With r2SCAN + SOC, we obtain for valence-band holes in AgP₃S₆ in #13 a Seebeck coefficient α for a doping density of 1e+18/cm³ at 300 K of 608 uV/K, a Seebeck coefficient α for a doping density of 1e+19/cm³ at 300 K of 411 uV/K, a Seebeck coefficient α for a doping density of 1e+20/cm³ at 300 K of 228 uV/K and a Seebeck coefficient α for a doping density of 1e+21/cm³ at 300 K of 102 uV/K.

With r2SCAN + SOC, we obtain for electrons in the conduction band of Ag₂BeSnS₄ in #82 a Seebeck coefficient α for a doping density of 1e+18/cm³ at 600 K of -394 uV/K, a Seebeck coefficient α for a doping density of 1e+19/cm³ at 600 K of -206 uV/K and a Seebeck coefficient α for a doping density of 1e+20/cm³ at 600 K of -73 uV/K.